Computed values

Formula & Case & Method & Remark & Change in E$_{ads}$ with respect to the pristine surface (positive = less strongly bound) [eV] \\
\hline
C2H5 adsorbed on Ir(111) precovered with 1.9 hfac per nm² & 1.61 nm² cell, hfac: hexafluoroacetylacetonate & r²SCAN+rVV10//rev-vdW-DF2 & the same calculation in rev-vdW-DF2 missed its lab check on clean surfaces; the clean surface's cell may differ in width & 0.01 \\
CH$_2$ on the (0001) face of ruthenium precovered by 1,3-cyclohexadiene at 1.9 per nm² & 1.59 nm² cell, chd: 1,3-cyclohexadiene & r²SCAN+rVV10//rev-vdW-DF2 & the same calculation in rev-vdW-DF2 missed its lab check on clean surfaces; the clean surface's cell may differ in width & 0.14 \\
CHOH adsorbed on Rh(111) precovered with 1.9 acac per nm² & 1.57 nm² cell, acac: acetylacetonate & RPBE//rev-vdW-DF2 & the same calculation in rev-vdW-DF2 missed its lab check on clean surfaces; the clean surface's cell may differ in width & 0.14 \\
TiCl4 adsorbed on Al-terminated Al3Ti(110) precovered with 7.1 CH3 per nm² & 1.4 nm² cell & r²SCAN+rVV10//rev-vdW-DF2 & the same calculation in rev-vdW-DF2 missed its lab check on clean surfaces; the layer has a lower arrangement that the search missed; the layer is metastable; it binds differently on the clean surface & 2.11 \\
SiHCl2 adsorbed on Si-terminated tetragonal WSi2(112) precovered with 4.0 N(CH3)2 per nm² & 1.24 nm² cell & optB88-vdW//rev-vdW-DF2 & the same calculation in rev-vdW-DF2 missed its lab check on clean surfaces; an adsorbed state may be short-lived & 0.56 \\
SiH$_3$CH$_3$ adsorbed on the Si-terminated NbSi$_2$(10$\bar{1}$2) surface pre-covered by 16.3 F nm⁻² & in-plane cell area 1.53 nm² & rev-vdW-DF2 & this method missed its lab check on clean surfaces; the surface itself rearranges; it may split as it lands; the layer has a lower arrangement that the search missed; may include a further rebuilding of the surface; it binds differently on the clean surface & 0.57 \\
SiH4 adsorbed on Si-terminated CoSi2(111) precovered with 3.4 acac per nm² & 1.49 nm² cell, acac: acetylacetonate & r²SCAN+rVV10//rev-vdW-DF2 & the same calculation in rev-vdW-DF2 missed its lab check on clean surfaces; the surface itself rearranges; the layer rearranges into a lower form than its reference; the layer has a lower arrangement that the search missed; the clean surface's cell may differ in width & 0.02 \\
MoO2Br2 adsorbed on Si-terminated tetragonal MoSi2(112) precovered with 6.5 Br per nm² & 1.24 nm² cell & r²SCAN+rVV10//rev-vdW-DF2 & the same calculation in rev-vdW-DF2 missed its lab check on clean surfaces; the surface itself rearranges; it may split as it lands; an adsorbed state may be short-lived; the layer has a lower arrangement that the search missed & 0.98 \\
Al(N(CH3)2)3 adsorbed on Al/Ni-terminated NiAl(110) precovered with 4.3 N(CH3)2 per nm² & in-plane cell area 1.64 nm² & rev-vdW-DF2 & this method missed its lab check on clean surfaces; the search may have missed a lower arrangement of the layer; it binds differently on the clean surface & 1.93 \\
MoCl$_5$ adsorbed on the Si-terminated Mo$_3$Si(110) surface pre-covered by 7.4 Cl nm⁻² & in-plane cell area 1.35 nm² & rev-vdW-DF2 & this method missed its lab check on clean surfaces; the layer rearranges into a higher form than its reference, and a lower one may exist; it may split as it lands; it binds differently on the clean surface & 2.84 \\
CO adsorbed on Al-terminated RuAl(100) precovered with 11.2 CO per nm² & 1.07 nm² cell & rev-vdW-DF2 & this method missed its lab check on clean surfaces; it binds differently on the clean surface & 0.79 \\
N$_2$ adsorbed on Mo(110) already carrying 2.9 (CH$_3$)$_3$CN adsorbates per square nanometre & in-plane cell area 1.75 nm² & r²SCAN+rVV10//rev-vdW-DF2 & the same calculation in rev-vdW-DF2 missed its lab check on clean surfaces; the clean surface's cell may differ in width & 0.11 \\
SiH3Cl adsorbed on Si-terminated MnP-type RhSi(011) (axes b < a < c) precovered with 4.4 CH2CHCH2 per nm² & in-plane cell area 1.58 nm² & r²SCAN+rVV10//rev-vdW-DF2 & the same calculation in rev-vdW-DF2 missed its lab check on clean surfaces; an adsorbed state may be short-lived; it binds differently on the clean surface & 0.34 \\
SiH$_3$N(CH$_3$)$_2$* on Co/Si-terminated CoSi(100) precovered with 3.4 N(CH$_3$)$_2$/nm² & in-plane cell area 1.17 nm² & RPBE//rev-vdW-DF2 & the same calculation in rev-vdW-DF2 missed its lab check on clean surfaces; the layer rearranges into a higher form than its reference, and a lower one may exist; it may split as it lands; an adsorbed state may be short-lived & 1.55 \\